At the PBEsol level, B diffusion along the coincidence interface of Mo(110) with β-Si3N4(0001) (matched at 15:2 surface cells, rotated by 19.5°, Si3N4 strained by 3.6% and 1.5%) (remark: the same calculation in r2SCAN missed its lab check; an idealized interface; some host atoms leave their sites in the lowest form) shows a segregation energy from the energetically most favorable site in bulk molybdenum (negative if exothermic) of -2.21 eV.

According to RPBE, Ta diffusion along the coincidence interface of Mo(001) with TiN(001) (matched at 8:9 surface cells, rotated by 45°, TiN strained by -0.7% and -0.7%) (remark: the same calculation in r2SCAN missed its lab check; an idealized interface) has a segregation energy from the energetically most favorable site in bulk molybdenum (negative if exothermic) of -0.36 eV.

At the RPBE level, F diffusion along the Σ13 (431)[-111] symmetric tilt grain boundary in bcc Mo (remark: the same calculation in r2SCAN missed its lab check) shows a segregation energy from the energetically most favorable site in bulk molybdenum (negative if exothermic) of -2.11 eV.

According to r2SCAN, O diffusion along the coincidence interface of Mo(110) with Si-terminated 3C-SiC(111) (matched at 6:5 surface cells, rotated by 19.5°, SiC strained by 2.3% and 0.2%) (remark: this method missed its lab check; an idealized interface) has a segregation energy from the energetically most favorable site in bulk molybdenum (negative if exothermic) of -2.40 eV.